Calculated properties

SevenNet-l3i5 (machine-learned potential) predicts that SnGe2N4 (P21/m) has an atomic volume of 14 Å³ per atom. PET-OMAD-S (machine-learned potential) predicts that Nb<sub>3</sub>C<sub>2</sub> (#127) has an atomic volume of 12 Å³ per atom. PET-MAD-S 1.6 (machine-learned potential) predicts that PbWS<sub>4</sub> (#88) has an atomic volume of 25 Å³ per atom. PBEsol predicts that WMo<sub>6</sub> (#12) has an atomic volume of 15 Å³ per atom. revPBE predicts that ordered Na<sub>2</sub>Se<sub>0.5</sub>S<sub>0.5</sub> (#123) has an atomic volume of 26 Å³ per atom. PET-MAD-S 1.6+D3(BJ) (machine-learned potential) predicts that GeSi<sub>2</sub>N<sub>4</sub> (#11) has an atomic volume of 11 Å³ per atom. SevenNet-l3i5 (machine-learned potential) gives GaAlO3 (R3c) an atomic volume of 9 Å³ per atom. r²SCAN predicts that BaSrHfZrO<sub>6</sub> (#10) has an atomic volume of 14 Å³ per atom.